HfZrSi2 [Pmn21] was studied in DFT-r2SCAN, where its calculated band gap equals 0.00 eV. Within DFT-r2SCAN, Sr₂IrPtZn₆ [Fm-3m, cubic] is found to have a calculated band gap of 0.00 eV. ordered Ba₂NBr₀.₅Cl₀.₅ [R-3m, rhombohedral] was studied in DFT-HSE06, where its calculated band gap equals 1.90 eV. ordered Sr₀.₅Ca₀.₅RuO₄ [P-3m1, trigonal] was studied in DFT-HSE06, where its calculated band gap equals 2.51 eV. Measurements on CaTiO3 (Pnma) find a band gap of 3.5 eV (approximate value). Within DFT-HSE06, calcium titanate [Imma, orthorhombic] is found to have a calculated band gap of 3.75 eV. Within DFT-HSE06, MnFe₂F₈ [I-42m, tetragonal] is found to have a calculated band gap of 3.48 eV. Sr₂Au₄Ga₃Ge [P-4m2, tetragonal] was studied in DFT-r2SCAN, where its calculated band gap equals 0.00 eV. Tl₂SrCu₂F₇ [I4/mmm, tetragonal] was studied in DFT-r2SCAN, where its calculated band gap equals 0.00 eV. Within DFT-HSE06, Zn₃BeTe₄ [P-43m, cubic] is found to have a calculated band gap of 2.78 eV. CsKPdCl₆ [P312, trigonal] was studied in r2SCAN+rVV10, where its calculated band gap equals 1.88 eV. CsV2P5O16 [Pc] was studied in r2SCAN+U, where its calculated band gap equals 1.63 eV. Within DFT-HSE06, Dy₂Te₄SO₁₄ [P-1, triclinic] (remark: 4f levels left out) is found to have a calculated band gap of 4.91 eV. Within DFT-HSE06, CeCoO3 [Cmcm] is found to have a calculated band gap of 2.18 eV. Within DFT-HSE06, C₁₂H₁₂FeO₆ [P2₁/c, monoclinic] is found to have a calculated band gap of 1.24 eV. Within DFT-r2SCAN, Pr3GeO5(PO4) [P21/c] (remark: 4f levels left out) is found to have a calculated band gap of 5.41 eV. Within DFT-HSE06, CeBi₃S₆ [P2₁/m, monoclinic] is found to have a calculated band gap of 1.97 eV.